Relaxed structures from a DFT study of an O vacancy near the interface of HfO2 on GaN(0001)

They can include metastable forms and reference structures, such as a clean host or a free molecule. Learned potentials proposed many of the starting structures, and made any amorphous part.

A periodic cell (Ga75H4Hf36N75O72, charge +2), relaxed in r2SCAN:
262
Lattice="11.4785 0 0 -0.4415 11.47 0 0.3635 -0.1144 23.3649" pbc="T T T"
N 2.613 4.051 0.024
N 10.272 7.868 0.036
N 6.725 0.416 0.082
N 0.651 1.751 0.139
N 8.988 2.618 0.096
N 5.821 3.268 0.113
N 11.03 4.748 0.122
N 1.001 10.258 0.071
N 8.014 5.625 0.248
N 4.862 6.454 0.169
N 1.858 7.047 0.228
N 7.008 8.653 0.184
N 4.149 9.367 0.194
N 9.37 10.974 0.255
N 3.69 0.995 0.398
Ga 4.478 4.57 0.61
Ga 0.552 8.435 0.71
Ga 8.838 9.106 0.653
Ga 8.484 0.859 0.771
Ga 7.54 3.781 0.785
Ga 9.843 6.107 0.797
Ga 5.851 10.097 0.835
Ga 2.803 10.619 0.776
Ga 0.145 0.025 0.888
Ga 5.424 1.595 0.94
Ga 2.32 2.252 0.946
Ga 10.753 2.973 0.854
Ga 1.281 5.275 0.853
Ga 6.65 6.875 0.934
Ga 3.567 7.651 0.975
N 8.475 0.785 2.736
N 4.466 4.595 2.676
N 0.509 8.422 2.696
N 8.894 9.17 2.668
N 0.084 -0.001 2.8
N 10.682 3.037 2.801
N 7.585 3.834 2.754
N 1.369 5.335 2.788
N 9.785 6.123 2.752
N 6.679 6.88 2.836
N 5.826 9.995 2.787
N 2.729 10.69 2.756
N 5.388 1.543 2.857
N 2.293 2.297 2.85
N 3.583 7.657 2.873
Ga 6.73 0.282 3.443
Ga 3.619 0.994 3.429
Ga 8.901 2.556 3.408
Ga 5.802 3.358 3.389
Ga 2.736 4.1 3.41
Ga 11.085 4.833 3.424
Ga 8.027 5.607 3.417
Ga 4.903 6.346 3.417
Ga 1.793 7.137 3.406
Ga 10.216 7.923 3.357
Ga 7.144 8.692 3.385
Ga 4.064 9.454 3.425
Ga 0.971 10.177 3.398
Ga 9.33 10.944 3.366
Ga 0.514 1.781 3.455
N 10.206 7.915 5.33
N 7.13 8.68 5.347
N 9.327 10.958 5.332
N 6.706 0.264 5.384
N 3.6 1.014 5.374
N 0.494 1.787 5.391
N 8.889 2.555 5.37
N 5.804 3.339 5.351
N 2.711 4.094 5.366
N 11.082 4.846 5.382
N 8.008 5.62 5.369
N 4.912 6.379 5.369
N 1.805 7.141 5.363
N 4.047 9.439 5.373
N 0.946 10.19 5.354
Ga 11.529 -0.01 5.978
Ga 8.468 0.767 6.007
Ga 5.375 1.545 5.97
Ga 2.271 2.297 5.972
Ga 10.646 3.063 6.018
Ga 7.569 3.837 5.994
Ga 4.48 4.6 5.988
Ga 1.373 5.359 5.995
Ga 9.766 6.141 5.997
Ga 6.68 6.903 5.99
Ga 3.579 7.654 5.981
Ga 0.482 8.412 5.992
Ga 8.886 9.185 5.997
Ga 5.811 9.947 5.999
Ga 2.712 10.699 5.991
N 11.519 -0.002 7.934
N 5.372 1.542 7.924
N 2.257 2.293 7.92
N 4.475 4.603 7.934
N 2.703 10.699 7.94
N 8.456 0.766 7.971
N 10.639 3.061 7.995
N 7.565 3.845 7.959
N 1.362 5.356 7.966
N 9.749 6.142 7.963
N 6.665 6.915 7.959
N 3.564 7.656 7.95
N 0.471 8.409 7.953
N 8.874 9.193 7.962
N 5.794 9.947 7.953
Ga 3.601 1.024 8.512
Ga 5.793 3.324 8.55
Ga 2.713 4.072 8.515
Ga 0.926 10.201 8.542
Ga 6.679 0.256 8.569
Ga 0.503 1.765 8.561
Ga 8.857 2.55 8.594
Ga 11.06 4.866 8.582
Ga 7.98 5.64 8.588
Ga 4.896 6.391 8.564
Ga 1.801 7.149 8.576
Ga 10.181 7.923 8.616
Ga 7.115 8.697 8.625
Ga 4.035 9.435 8.578
Ga 9.334 10.96 8.624
N 3.611 1.027 10.445
N 6.677 0.263 10.524
N 0.518 1.758 10.542
N 5.783 3.335 10.505
N 2.731 4.05 10.465
N 4.866 6.391 10.529
N 4.024 9.44 10.547
N 0.923 10.202 10.483
N 8.827 2.554 10.6
N 11.042 4.862 10.576
N 7.947 5.659 10.562
N 1.774 7.128 10.576
N 10.169 7.931 10.578
N 7.093 8.725 10.594
N 9.342 10.971 10.595
Ga 10.647 3.042 11.038
Ga 1.383 5.282 11.021
Ga 5.36 1.546 11.113
Ga 2.308 2.27 11.052
Ga 7.504 3.881 11.123
Ga 4.471 4.599 11.095
Ga 0.45 8.463 11.114
Ga 2.686 10.73 11.05
Ga 11.554 -0.039 11.222
Ga 8.421 0.72 11.161
Ga 9.706 6.166 11.231
Ga 6.621 6.955 11.152
Ga 3.553 7.669 11.15
Ga 5.761 10.004 11.233
Ga 8.86 9.196 11.338
O 5.295 1.492 12.92
O 10.585 2.718 12.88
O 1.733 5.115 12.87
H 8.831 9.282 12.891
O 2.548 10.956 12.859
O 2.379 2.323 12.981
O 4.565 4.519 13.02
O 9.481 6.272 13.042
O 6.242 7.011 13.008
O 3.424 7.741 13.038
O 0.649 8.569 13.003
O 8.318 0.708 13.098
O 7.454 3.925 13.061
O 5.651 10.122 13.126
O -0.113 11.38 13.106
Hf 8.775 2.623 13.831
Hf 1.539 6.946 13.771
Hf 0.523 1.702 13.99
Hf 3.976 0.768 14.116
Hf 2.963 3.975 14.104
Hf 6.136 5.3 14.18
Hf 5.124 8.34 14.154
Hf 1.358 10.083 14.382
Hf 7.018 11.147 14.639
Hf 9.481 6.113 14.944
O 6.909 9.067 14.932
O 0.035 6.13 14.953
O 1.888 0.666 15.136
O 9.535 4.005 15.067
O 3.27 10.431 15.142
O 1.314 3.21 15.226
O 4.813 6.484 15.163
O 10.477 1.572 15.344
O 2.488 5.633 15.304
O 1.908 8.175 15.288
O 3.907 2.495 15.37
O 7.512 6.22 15.402
O 5.687 0.493 15.477
O 7.852 1.839 15.516
O 6.021 4.164 15.877
O 0.001 9.89 15.893
O 8.652 10.706 15.853
O 9.654 7.853 16.212
O 4.528 8.623 16.185
Hf 0.758 4.837 16.369
Hf 3.255 7.185 16.517
Hf 10.851 -0.016 16.661
Hf 5.953 2.274 16.708
Hf 7.874 8.871 16.657
Hf 9.284 2.868 16.886
Hf 4.36 10.56 16.905
Hf 2.515 2.087 16.98
O 9.167 5.15 17.113
O 6.387 10.239 17.157
Hf 7.117 5.354 17.324
O 2.355 4.19 17.394
Hf 11.317 8.355 17.382
O 0.818 1.189 17.53
O 11.146 3.636 17.574
O 3.442 0.426 17.712
O 7.485 3.193 17.715
O 0.269 6.281 17.697
O 7.094 7.374 17.824
O 1.859 8.527 17.806
O 9.837 1.241 18.037
O 4.353 2.785 18.025
O 5.905 0.77 18.213
O 10.598 10.062 18.251
O 3.427 6.548 18.428
O 5.614 4.957 18.661
O 8.173 9.556 18.727
Hf 10.181 5.394 18.849
O 4.432 9.666 18.762
Hf 3.579 4.591 18.983
O 10.074 7.49 19.099
Hf 11.475 2.138 19.181
Hf 6.352 10.558 19.236
O 8.07 5.516 19.307
O 2.204 2.492 19.36
Hf 2.887 8.6 19.536
Hf 4.269 1.227 19.567
O 9.951 3.506 19.634
Hf 7.889 7.603 19.758
Hf 9.589 10.418 20.006
O 2.369 10.344 20.281
O 11.403 0.486 20.363
O 8.287 0.172 20.462
O 5.551 2.609 20.469
Hf 6.423 4.592 20.487
O 2.044 4.781 20.537
O 6.406 8.908 20.452
O 5.642 0.123 20.706
O 1.427 7.433 20.759
O 4.454 5.005 20.93
O 10.214 5.725 21.017
O 4.007 7.729 21.038
O 11.28 9.639 21.005
O 9.052 8.694 21.073
O 11.615 2.86 21.21
O 7.926 3.34 21.24
O 6.861 6.505 21.242
O 2.949 1.243 21.328
Hf 10.896 7.674 21.267
Hf 6.989 1.431 21.517
Hf 1.101 11.105 21.488
Hf 2.031 3.015 21.602
Hf 9.913 3.81 21.693
Hf 2.88 6.234 21.689
Hf 5.74 8.037 22.118
H 8.213 5.728 22.626
H 9.767 10.944 22.607
H 4.022 0.947 22.744

A periodic cell (Ga75H4Hf36N75O72), relaxed in r2SCAN:
262
Lattice="11.4785 0 0 -0.4415 11.47 0 0.3635 -0.1144 23.3649" pbc="T T T"
N 6.709 0.417 0.073
N 8.961 2.597 0.067
N 5.785 3.366 0.066
N 2.561 3.966 0.121
N 10.987 4.721 0.124
N 10.243 7.871 0.078
N 0.977 10.252 0.107
N 0.556 1.585 0.164
N 4.867 6.386 0.155
N 1.83 7.021 0.158
N 6.974 8.628 0.193
N 4.126 9.345 0.164
N 8.007 5.636 0.255
N 9.314 10.919 0.313
N 3.664 0.97 0.376
Ga 4.376 4.557 0.711
Ga 0.541 8.426 0.7
Ga 8.803 9.067 0.707
Ga 8.476 0.845 0.771
Ga 10.732 2.914 0.81
Ga 7.553 3.782 0.763
Ga 1.258 5.256 0.8
Ga 9.837 6.105 0.804
Ga 5.827 10.079 0.817
Ga 2.774 10.597 0.768
Ga 5.391 1.623 0.871
Ga 2.232 2.188 0.894
Ga 6.627 6.859 0.936
Ga 3.532 7.604 0.912
Ga -0.356 11.386 0.981
N 8.461 0.76 2.742
N 7.573 3.812 2.741
N 4.439 4.568 2.716
N 0.502 8.391 2.704
N 8.872 9.133 2.713
N 5.373 1.538 2.803
N 2.258 2.252 2.829
N 10.673 3.003 2.782
N 1.352 5.315 2.762
N 9.774 6.097 2.765
N 6.66 6.851 2.843
N 3.568 7.625 2.829
N 5.808 9.971 2.777
N 2.718 10.662 2.757
N -0.385 11.414 2.877
Ga 6.705 0.268 3.42
Ga 3.602 0.976 3.405
Ga 8.897 2.532 3.403
Ga 5.795 3.333 3.391
Ga 2.691 4.055 3.401
Ga 11.078 4.8 3.411
Ga 8.018 5.585 3.421
Ga 4.883 6.329 3.424
Ga 1.784 7.103 3.404
Ga 10.213 7.891 3.377
Ga 7.12 8.664 3.402
Ga 4.048 9.421 3.412
Ga 0.969 10.137 3.426
Ga 9.298 10.908 3.407
Ga 0.494 1.746 3.464
N 5.802 3.309 5.347
N 6.698 0.235 5.364
N 3.596 0.987 5.357
N 0.49 1.759 5.404
N 8.895 2.525 5.37
N 2.699 4.062 5.362
N 11.085 4.816 5.376
N 8.009 5.591 5.376
N 4.904 6.352 5.372
N 1.804 7.11 5.367
N 10.208 7.883 5.351
N 7.125 8.648 5.363
N 4.041 9.405 5.366
N 0.945 10.156 5.381
N 9.318 10.923 5.364
Ga 8.457 0.736 6.013
Ga 5.369 1.51 5.966
Ga 2.27 2.267 5.983
Ga 10.653 3.041 6.036
Ga 7.572 3.804 5.995
Ga 4.47 4.57 5.989
Ga 1.37 5.329 6.012
Ga 9.774 6.104 6.014
Ga 6.674 6.869 6.005
Ga 3.574 7.626 5.999
Ga 0.484 8.379 6.022
Ga 8.885 9.147 6.023
Ga 5.804 9.92 6.002
Ga 2.714 10.673 5.999
Ga 11.086 11.434 6.001
N 5.38 1.494 7.908
N 2.273 2.269 7.928
N 7.582 3.799 7.948
N 4.483 4.571 7.933
N 2.708 10.674 7.946
N 11.529 -0.018 7.956
N 8.463 0.723 7.967
N 10.665 3.048 8.011
N 1.373 5.331 7.981
N 9.771 6.102 7.981
N 6.672 6.874 7.969
N 3.571 7.626 7.962
N 0.476 8.38 7.982
N 8.888 9.155 7.984
N 5.798 9.913 7.951
Ga 3.613 1 8.534
Ga 5.803 3.275 8.533
Ga 6.688 0.217 8.588
Ga 0.526 1.75 8.601
Ga 8.887 2.503 8.59
Ga 2.722 4.047 8.55
Ga 7.997 5.593 8.592
Ga 4.899 6.356 8.593
Ga 1.811 7.119 8.614
Ga 7.121 8.664 8.636
Ga 4.039 9.409 8.596
Ga 0.932 10.18 8.571
Ga 9.346 10.928 8.649
Ga 11.088 4.847 8.651
Ga 10.187 7.879 8.66
N 6.697 0.206 10.535
N 3.637 1.006 10.455
N 5.812 3.259 10.459
N 2.76 4.036 10.488
N 7.973 5.586 10.545
N 0.926 10.192 10.507
N 0.559 1.763 10.577
N 8.888 2.481 10.561
N 4.872 6.359 10.559
N 1.79 7.116 10.597
N 10.175 7.876 10.625
N 7.111 8.685 10.589
N 4.027 9.418 10.552
N 9.369 10.935 10.617
N 11.097 4.859 10.669
Ga 2.368 2.264 11.13
Ga 10.667 3.028 11.086
Ga 7.545 3.779 11.066
Ga 4.524 4.532 11.121
Ga 6.66 6.901 11.136
Ga 0.46 8.445 11.139
Ga 2.701 10.717 11.082
Ga 8.435 0.672 11.189
Ga 5.389 1.496 11.151
Ga 1.467 5.278 11.152
Ga 3.558 7.658 11.192
Ga 11.573 -0.023 11.264
Ga 9.688 6.117 11.33
Ga 5.766 9.947 11.275
Ga 8.869 9.161 11.359
O 10.593 2.804 12.938
O 7.529 3.673 12.936
O 4.831 4.252 12.943
H 8.841 9.247 12.909
O 2.497 11.028 12.862
O 5.356 1.306 12.952
O 2.516 2.378 13.019
O 2.087 5.269 12.955
O 6.412 6.925 12.978
O 0.621 8.62 13.014
O 0.329 0.079 13.135
O 8.298 0.617 13.118
O 9.219 6.213 13.111
O 3.382 7.877 13.075
O 5.639 9.943 13.136
Hf 8.823 2.467 13.94
Hf 1.542 7.038 13.908
Hf 0.7 1.934 13.987
Hf 6.481 5.135 14.066
Hf 3.915 0.84 14.152
Hf 5.128 8.054 14.177
Hf 1.232 10.197 14.345
Hf 3.389 4.357 14.355
O 4.734 6.062 14.617
O 11.446 5.982 14.692
Hf 6.887 11.076 14.653
O 6.813 8.995 14.978
O 8.973 4.102 15.097
Hf 9.444 6.168 15.052
O 3.096 10.452 15.15
O 1.879 0.808 15.156
O 1.518 3.417 15.181
O 10.467 1.819 15.361
O 2.441 5.903 15.435
O 5.573 0.413 15.526
O 3.989 2.542 15.461
O 1.489 8.281 15.493
O 7.77 1.718 15.569
O 7.445 6.331 15.592
O 6.024 4.109 15.739
O -0.139 10.149 15.818
O 8.547 10.693 15.872
O 4.294 8.393 16.116
Hf 0.711 4.923 16.336
O 9.692 7.917 16.285
Hf 10.703 0.164 16.663
Hf 5.979 2.25 16.692
Hf 7.817 8.812 16.662
Hf 4.206 10.416 16.83
O 10.029 5.24 16.905
Hf 2.497 2.208 17.036
Hf 9.351 3.13 16.959
Hf 2.989 7.152 17
O 6.242 10.194 17.111
Hf 0.018 8.584 17.216
O 4.567 5.805 17.287
O 2.397 4.325 17.413
Hf 6.575 5.462 17.394
O 11.438 3.475 17.513
O 0.795 6.586 17.486
O 0.855 1.107 17.561
O 7.507 3.505 17.603
O 3.582 0.542 17.653
O 6.8 7.499 17.885
O 2.033 8.917 17.912
O 9.796 1.409 18.054
O 4.449 2.891 18.108
O 10.574 10.195 18.2
O 6.111 0.938 18.333
O 8.128 9.541 18.696
O 4.405 9.87 18.822
Hf 3.712 4.774 18.892
Hf 10.415 5.693 18.875
O 8.464 5.925 18.877
O 3.262 6.88 19.114
O 10.704 7.694 19.131
Hf 11.563 2.225 19.16
Hf 6.339 10.607 19.153
O 2.236 2.502 19.273
O 5.835 4.936 19.252
Hf 4.289 1.232 19.572
O 10.093 3.724 19.553
Hf 7.729 7.617 19.737
Hf 2.89 8.923 19.719
Hf 9.617 10.465 19.946
O 1.847 5.022 20.27
O 8.325 0.139 20.43
O 11.336 0.599 20.372
O 6.23 8.905 20.445
O 2.308 10.703 20.372
O 5.565 2.526 20.648
O 5.674 0.089 20.725
O 1.457 7.853 20.947
O 9.031 8.661 20.925
Hf 6.174 4.424 21.126
O 4.064 4.691 21.103
O 10.263 5.855 21.06
O 0.284 2.975 21.217
O 7.969 3.396 21.24
O 6.849 6.478 21.233
O 11.147 9.865 21.234
Hf 10.896 7.845 21.273
O 2.977 1.495 21.371
Hf 2.235 3.352 21.435
Hf 7.065 1.339 21.483
Hf 2.772 6.454 21.5
Hf 1.427 -0.05 21.621
Hf 10.005 3.9 21.62
Hf 5.668 8.005 22.095
H 8.26 5.759 22.63
H 3.983 0.954 22.721
H 9.787 10.82 22.668

A periodic cell (Ga75H4Hf36N75O72, charge +1, net moment 1 μB), relaxed in r2SCAN:
262
Lattice="11.4785 0 0 -0.4415 11.47 0 0.3635 -0.1144 23.3649" pbc="T T T"
N 6.705 0.406 0.072
N 8.94 2.587 0.064
N 5.772 3.365 0.065
N 2.561 3.957 0.109
N 10.97 4.71 0.13
N 4.877 6.364 0.114
N 1.831 7.011 0.108
N 10.243 7.859 0.073
N 4.123 9.32 0.122
N 0.978 10.244 0.094
N 0.554 1.573 0.161
N 6.98 8.61 0.185
N 8.006 5.621 0.257
N 9.312 10.911 0.31
N 3.662 0.96 0.362
Ga 4.359 4.544 0.724
Ga 0.548 8.415 0.686
Ga 8.822 9.061 0.712
Ga 8.473 0.833 0.778
Ga 10.721 2.901 0.811
Ga 7.543 3.77 0.777
Ga 1.253 5.253 0.782
Ga 9.835 6.098 0.815
Ga 5.811 10.08 0.819
Ga 2.772 10.584 0.756
Ga 5.381 1.616 0.869
Ga 2.232 2.181 0.891
Ga 3.523 7.578 0.88
Ga 6.63 6.819 0.955
Ga -0.354 11.373 0.981
N 8.457 0.75 2.741
N 7.567 3.804 2.745
N 4.435 4.562 2.713
N 1.349 5.308 2.747
N 0.503 8.381 2.69
N 8.868 9.122 2.706
N 2.72 10.651 2.742
N 5.37 1.531 2.796
N 2.257 2.243 2.822
N 10.668 2.991 2.778
N 9.77 6.09 2.768
N 6.656 6.842 2.845
N 3.568 7.612 2.801
N 5.805 9.959 2.763
N -0.386 11.403 2.873
Ga 6.701 0.259 3.418
Ga 3.599 0.966 3.402
Ga 8.894 2.522 3.407
Ga 5.79 3.324 3.395
Ga 2.684 4.047 3.398
Ga 11.078 4.791 3.406
Ga 8.018 5.574 3.429
Ga 4.874 6.322 3.426
Ga 1.784 7.094 3.394
Ga 10.215 7.883 3.376
Ga 7.119 8.656 3.403
Ga 4.042 9.405 3.405
Ga 0.97 10.126 3.419
Ga 9.298 10.9 3.406
Ga 0.493 1.737 3.462
N 5.799 3.302 5.347
N 10.209 7.878 5.346
N 6.695 0.227 5.359
N 3.595 0.98 5.351
N 0.49 1.752 5.399
N 8.893 2.518 5.369
N 2.698 4.056 5.357
N 11.085 4.809 5.37
N 8.006 5.585 5.377
N 4.902 6.346 5.369
N 1.805 7.103 5.357
N 7.123 8.641 5.357
N 4.04 9.396 5.356
N 0.947 10.15 5.373
N 9.318 10.916 5.359
Ga 8.456 0.729 6.011
Ga 5.366 1.502 5.966
Ga 2.269 2.26 5.981
Ga 10.653 3.034 6.033
Ga 7.569 3.796 5.997
Ga 4.468 4.563 5.99
Ga 1.37 5.323 6.007
Ga 9.775 6.098 6.01
Ga 6.672 6.863 6.005
Ga 3.573 7.619 5.999
Ga 0.486 8.373 6.016
Ga 8.885 9.141 6.02
Ga 5.801 9.912 6
Ga 2.714 10.667 5.996
Ga 11.087 11.427 5.996
N 5.38 1.489 7.907
N 2.275 2.264 7.927
N 7.581 3.794 7.948
N 4.484 4.566 7.934
N 5.798 9.906 7.949
N 2.711 10.672 7.943
N 11.531 -0.022 7.95
N 8.463 0.718 7.965
N 10.666 3.042 8.007
N 1.375 5.328 7.976
N 9.771 6.098 7.975
N 6.671 6.87 7.966
N 3.572 7.621 7.961
N 0.479 8.377 7.977
N 8.887 9.15 7.979
Ga 3.615 0.996 8.537
Ga 5.802 3.269 8.533
Ga 2.723 4.044 8.548
Ga 6.687 0.212 8.585
Ga 0.528 1.746 8.597
Ga 8.888 2.499 8.585
Ga 11.089 4.843 8.641
Ga 7.997 5.59 8.585
Ga 4.9 6.351 8.594
Ga 1.812 7.116 8.609
Ga 10.189 7.877 8.65
Ga 7.121 8.658 8.635
Ga 4.038 9.405 8.595
Ga 0.935 10.178 8.566
Ga 9.348 10.922 8.641
N 6.698 0.201 10.533
N 3.642 1.007 10.463
N 5.812 3.253 10.461
N 2.761 4.037 10.489
N 7.974 5.585 10.539
N 0.93 10.196 10.504
N 0.563 1.763 10.577
N 8.891 2.481 10.56
N 4.876 6.355 10.564
N 1.792 7.116 10.598
N 10.179 7.878 10.614
N 7.112 8.677 10.59
N 4.026 9.416 10.553
N 9.375 10.931 10.609
N 11.099 4.857 10.657
Ga 2.369 2.266 11.13
Ga 10.671 3.028 11.079
Ga 7.545 3.781 11.054
Ga 4.526 4.528 11.119
Ga 1.464 5.277 11.142
Ga 6.664 6.894 11.144
Ga 0.461 8.448 11.125
Ga 2.703 10.718 11.083
Ga 8.44 0.668 11.169
Ga 5.395 1.49 11.16
Ga 3.562 7.655 11.188
Ga 11.575 -0.022 11.259
Ga 9.695 6.118 11.305
Ga 5.768 9.94 11.267
Ga 8.872 9.159 11.353
O 10.601 2.812 12.938
O 7.517 3.677 12.928
O 4.822 4.239 12.949
H 8.841 9.25 12.906
O 2.497 11.04 12.866
O 5.378 1.285 12.968
O 2.514 2.397 13.03
O 2.068 5.268 12.956
O 6.409 6.905 12.993
O 0.625 8.637 13.002
O 0.33 0.093 13.138
O 8.314 0.615 13.099
O 9.237 6.228 13.085
O 3.389 7.87 13.08
O 5.645 9.932 13.131
Hf 8.818 2.475 13.908
Hf 1.542 7.057 13.892
Hf 0.702 1.94 13.988
Hf 6.462 5.113 14.087
Hf 3.923 0.837 14.161
Hf 5.131 8.038 14.183
Hf 3.363 4.353 14.335
Hf 1.227 10.206 14.338
O 4.724 6.04 14.634
Hf 6.879 11.082 14.612
O 11.447 5.995 14.691
Hf 9.438 6.186 15.017
O 6.795 9.007 14.991
O 8.963 4.113 15.072
O 1.883 0.823 15.169
O 1.506 3.416 15.221
O 3.089 10.454 15.159
O 10.464 1.847 15.375
O 2.441 5.926 15.426
O 5.575 0.388 15.548
O 7.749 1.713 15.52
O 3.993 2.542 15.461
O 1.452 8.293 15.481
O 7.445 6.332 15.592
O 6.037 4.108 15.789
O 11.329 10.175 15.808
O 8.529 10.719 15.885
O 4.269 8.375 16.128
Hf 0.711 4.959 16.331
O 9.689 7.94 16.257
Hf 10.697 0.181 16.671
Hf 6.025 2.224 16.693
Hf 7.811 8.834 16.666
Hf 4.189 10.401 16.842
Hf 9.385 3.149 16.918
O 10.018 5.278 16.874
Hf 2.51 2.219 17.027
Hf 2.995 7.109 17.023
Hf -0.01 8.584 17.169
O 6.221 10.157 17.156
O 4.632 5.86 17.347
O 2.436 4.387 17.394
Hf 6.674 5.457 17.412
O 0.823 6.61 17.496
O 0.85 1.185 17.569
O 7.551 3.462 17.596
O 11.413 3.591 17.604
O 3.547 0.527 17.69
O 6.836 7.5 17.904
O 2.049 8.938 17.866
O 9.8 1.44 18.047
O 4.433 2.831 18.102
O 10.593 10.195 18.191
O 6.111 0.92 18.359
O 8.152 9.537 18.703
Hf 3.855 4.675 18.814
O 8.435 5.867 18.814
Hf 10.396 5.64 18.876
O 4.397 9.875 18.86
O 10.652 7.655 19.125
Hf 11.529 2.256 19.19
O 3.196 6.843 19.235
Hf 6.355 10.575 19.171
O 2.153 2.738 19.333
O 5.888 4.842 19.257
Hf 4.294 1.128 19.623
O 10.062 3.725 19.617
Hf 7.792 7.583 19.737
Hf 2.805 8.989 19.666
Hf 9.627 10.464 19.947
O 11.36 0.575 20.338
O 2.309 10.787 20.312
O 8.332 0.138 20.437
O 6.273 8.869 20.45
O 5.518 2.495 20.695
O 5.682 0.053 20.754
O 1.367 5.189 20.774
O 1.465 7.998 20.948
O 3.9 4.685 20.957
O 9.035 8.677 20.952
O 10.075 5.895 21.062
Hf 6.15 4.38 21.177
O 6.851 6.439 21.204
O 11.14 9.862 21.239
O 11.682 2.887 21.269
O 7.924 3.401 21.255
Hf 10.882 7.829 21.268
O 2.937 1.496 21.36
Hf 2.147 3.347 21.448
Hf 2.678 6.445 21.383
Hf 7.072 1.327 21.496
Hf 1.41 -0.037 21.627
Hf 9.981 3.923 21.663
Hf 5.795 8.001 22.148
H 8.267 5.75 22.633
H 3.979 0.951 22.709
H 9.781 10.807 22.664
